Calculated properties

According to DFT-r2SCAN, CaPdGa2Si (Cmcm, #63) has an electric field gradient V_zz at Si of -1.02 ×10²¹ V/m² and a η_Q(Si) of 0.67.
According to r²SCAN+U, Tl2AgCuF8 (P-1, #2) has an electric field gradient V_zz at Tl of 8.13 ×10²¹ V/m², a η_Q(Tl) of 0.72, an electric field gradient V_zz at Ag of -5.98 ×10²¹ V/m², a η_Q(Ag) of 0.92, an electric field gradient V_zz at Cu of -15.9 ×10²¹ V/m² and a η_Q(Cu) of 0.22.
According to DFT-r2SCAN, Y6InP2Se3 (C2/m, #12) has an electric field gradient V_zz at In of 13.8 ×10²¹ V/m², a η_Q(In) of 0.29, an absolute value of the nuclear quadrupole coupling constant of indium of 258 MHz, a highest In NQR frequency of 42.7 MHz, an electric field gradient V_zz at P of 0.71 ×10²¹ V/m² and a η_Q(P) of 0.05.
At the DFT-r2SCAN level, Rb3NdAc2O6 (C2/m) shows an electric field gradient V_zz at Ac of 46.2 ×10²¹ V/m² and a η_Q(Ac) of 0.01.
At the DFT-r2SCAN level, Sr2Pd4InGa3 (P-4m2, #115) shows an electric field gradient V_zz at Sr of 1.40 ×10²¹ V/m², a η_Q(Sr) of 0.16, an absolute value of the nuclear quadrupole coupling constant of strontium of 10.3 MHz, a highest Sr NQR frequency of 1.71 MHz, an electric field gradient V_zz at In of -2.69 ×10²¹ V/m² and a η_Q(In) of 0.00.
At the DFT-r2SCAN level, Nb3WFe8 (P3m1, #156) shows an electric field gradient V_zz at W of -2.97 ×10²¹ V/m² and a η_Q(W) of 0.00.
According to r²SCAN+U, KAgPuBr5 (C2/c, #15) has an electric field gradient V_zz at K of 1.71 ×10²¹ V/m², a η_Q(K) of 0.67, an absolute value of the nuclear quadrupole coupling constant of potassium of 2.49 MHz, a highest K NQR frequency of 1.34 MHz, an electric field gradient V_zz at Ag of -2.44 ×10²¹ V/m² and a η_Q(Ag) of 0.88.
At the r²SCAN+rVV10 level, RbPtPaTe3 (Cmcm) shows an electric field gradient V_zz at Rb of -1.04 ×10²¹ V/m², a η_Q(Rb) of 0.91, an absolute value of the nuclear quadrupole coupling constant of rubidium of 3.37 MHz and a highest Rb NQR frequency of 1.90 MHz.
At the DFT-r2SCAN level, YZnIn (P-6m2, #187) shows an electric field gradient V_zz at Y of -3.71 ×10²¹ V/m², a η_Q(Y) of 0.00, an electric field gradient V_zz at Zn of 4.57 ×10²¹ V/m², a η_Q(Zn) of 0.00, an absolute value of the nuclear quadrupole coupling constant of zinc of 13.5 MHz and a highest Zn NQR frequency of 4.05 MHz.
At the DFT-r2SCAN level, Zr5FeBi2 (Pbam, #55) shows an electric field gradient V_zz at Fe of 7.52 ×10²¹ V/m², a η_Q(Fe) of 0.68, an electric field gradient V_zz at Bi of -9.99 ×10²¹ V/m², a η_Q(Bi) of 0.92, an absolute value of the nuclear quadrupole coupling constant of bismuth of 102 MHz and a highest Bi NQR frequency of 15.8 MHz.
At the DFT-r2SCAN level, Ni9Cu2Ga (P4/mmm, #123) shows an electric field gradient V_zz at Cu of 0.02 ×10²¹ V/m², an electric field gradient V_zz at Ga of -0.48 ×10²¹ V/m², a η_Q(Ga) of 0.00, an absolute value of the nuclear quadrupole coupling constant of gallium of 1.97 MHz and a highest Ga NQR frequency of 0.986 MHz.
At the DFT-r2SCAN level, YMn2Si2 (I4/mmm, #139) shows an electric field gradient V_zz at Y of -4.00 ×10²¹ V/m², a η_Q(Y) of 0.00, an electric field gradient V_zz at Mn of 0.72 ×10²¹ V/m², a η_Q(Mn) of 0.00, an absolute value of the nuclear quadrupole coupling constant of manganese of 5.77 MHz and a highest Mn NQR frequency of 1.73 MHz.